| Formula | Case | Theory | Remark | Change in the cell's dipole moment on adsorption (positive if its positive end points outward) [e Å] | Zero-point correction to the adsorption energy [eV] | Harmonic entropy of adsorption (250 °C, 1 bar) [J/(mol K)] |
|---|---|---|---|---|---|---|
| methyl-terminated amorphous SiO₂ with residual OH (2.8 Si-CH₃ and 1.4 OH per nm²), a model of SiOCH | trimethylaluminium adsorbed, 1.45 nm² surface unit cell | r²SCAN+rVV10 | one patch of a glass that a learned potential made; the slab may have a lower form | -0.36 | 0.07 | -185 |